Computed values

With r2SCAN, we obtain for a (110)-oriented surface of Al3FO12Si3Tl4 (space group P-43n) (remark: may be polar) a surface energy of 1.2 J/m^2. Calculations on a (21-30)-oriented surface of BIr (space group P-6m2) with r2SCAN yield a surface energy of 2.2 J/m^2. With r2SCAN, we obtain for a (110)-oriented surface of Be6Cu6Zn (space group I4/mmm) a surface energy of 1.9 J/m^2. With r2SCAN, we obtain for a (10-11)-oriented surface of As6CrSi12 (space group R-3) a surface energy of 0.5 J/m^2. With r2SCAN, we obtain for the (112) surface of Li4AgAuSb2 (space group P-4m2) a surface energy of 0.5 J/m^2. Calculations on a (11-20)-oriented surface of ordered IrSb2.25As0.75 (space group R3) with r2SCAN+rVV10 yield a surface energy of 1.4 J/m^2. Calculations on the (102) surface of beta-SO3 (space group P21/c) with r2SCAN+rVV10 yield a surface energy of 0.1 J/m^2. Calculations on a (10-12)-oriented surface of Be2W (space group P63/mmc) with r2SCAN yield a surface energy of 3.7 J/m^2. With r2SCAN+D4, we obtain for the (011) surface of (BF3)(SOF2)(CF4)2 (space group P1) a surface energy of 0.1 J/m^2. Calculations on a (20-21)-oriented surface of F4InTb (space group P3m1) with r2SCAN yield a surface energy of 0.3 J/m^2. With r2SCAN, we obtain for a (110)-oriented surface of Li2N4SSi (space group I-4) (remark: may be polar) a surface energy of 1.8 J/m^2. Calculations on the (001) surface of Y3Ni3InSb2 (space group Imm2) (no spin) with r2SCAN yield a surface energy of 1.1 J/m^2.